Simulation summary

crystal; space group; method; remark; threshold energy hν for an absorption coefficient of 1 per micron [eV]
CuRbO2; Cmcm; r2SCAN with independent particles and HSE06's gap, where absorption reaches 1 per μm; by direct transitions alone, 0.48 eV above the indirect gap; 3.50
β-AgI; -; r2SCAN+rVV10 with independent particles and HSE06's gap, where absorption reaches 1 per μm; -; 2.57